First-principles data

Task: estimate the PET-OMAD-S (machine-learned potential) result for Ca4PBiS (space group I4mm) (at 1 GPa).
Answer: volume 27.9 Å³/atom